Calculated properties

At the r²SCAN+SOC level, a neutral vacant Th site in ThTiB4 [Cmmm, orthorhombic] (relative to the pure elements, supercell of 24 atoms) (remark: doubtful: it includes the strain energy of another functional's geometry) shows a defect formation energy of 5.77 eV.
According to SevenNet-0 (machine-learned potential), a neutral S vacancy in wurtzite ZnS [P63mc] (36-atom cell, Zn-rich) has a defect formation energy of 2.44 eV.
According to r2SCAN, a neutral N vacancy (site 3 of 4) in Ti2NbN3 [P-1] (24-atom cell, from the pure elements) (remark: doubtful: it includes the strain energy of another functional's geometry) has a defect formation energy of 2.43 eV.
At the r2SCAN level, a neutral Ge vacancy (next to 1 Ge and 3 Si) in Ge3Si5 [Cm] (32-atom cell, Ge-rich) (remark: doubtful: it includes the strain energy of another functional's geometry) shows a defect formation energy of 3.18 eV.
According to r2SCAN, a neutral Cu vacancy in Al2Cu [Cmcm] (36-atom cell, Al-rich) has a defect formation energy of 0.64 eV.
At the PET-OMAD-S (machine-learned potential) level, a neutral Te vacancy (site 3 of 5) in Sc2AuGaTe5 [P3m1] (36-atom cell, from the pure elements) (remark: doubtful: it includes the strain energy of another functional's geometry) shows a defect formation energy of 1.53 eV.
At the r2SCAN level, a neutral C-on-Si antisite in NbSiC2 [P63mc] (32-atom cell, from the pure elements) shows a defect formation energy of 4.58 eV.
According to PET-OMAD-S (machine-learned potential), a neutral vacant Mo site in α-MoB2 [P6/mmm, hexagonal] (24-atom simulation cell, B-rich chemical potentials) has a defect formation energy of -0.86 eV.